{"compound": "AlCr2TiC2", "space_group": "P6_3/mmc", "method": "HSEsol", "calculated band gap [eV]": 0.00}
{"compound": "Sc2AsSb", "space_group": "P4/mmm", "method": "r2SCAN+SOC", "average DOS within approximately ±0.2 eV of the Fermi level [states/eV per atom]": 0.112}
{"compound": "Tl2NbO3F", "space_group": "I4mm", "method": "r2SCAN meta-GGA", "a-axis length [Å]": 3.951, "unit-cell edge length c [Å]": 15.19, "ρ_calc [g cm⁻³]": 7.968, "mean nearest-neighbour distance [Å]": 2.215, "maximum first-shell Nb–neighbour separation r_max [Å]": 2.226}
{"compound": "ZrCuAl", "space_group": "Imma", "system": "+3% uniaxial strain along [010], other dimensions held", "method": "PET-OMAD-S (machine-learned potential)", "E_strain [meV atom⁻¹]": 8.540, "tension-positive uniaxial stress [GPa]": 5.583}
{"compound": "Ba5Ga5Sn", "space_group": "P-6m2", "system": "+2.4% biaxial strain in the (0001) plane", "method": "r2SCAN meta-GGA", "(0001) out-of-plane strain [%]": -2.553}
{"compound": "Rh2NiAl4", "space_group": "R-3m", "system": "-4.5% biaxial strain in the (0001) plane", "method": "SevenNet-l3i5 (machine-learned potential)", "E_strain [meV atom⁻¹]": 39.98, "mean in-plane stress (negative in compression) [GPa]": -9.900}
{"compound": "InNbHfC", "space_group": "P-3m1", "method": "DFT (PBEsol)", "volume [Å³ per atom]": 16.3}
{"compound": "Sn4CuPd2", "space_group": "R-3m", "system": "under biaxial strain of +1% in the (11-20) plane", "method": "GAM", "volume [Å³ per atom]": 22.7}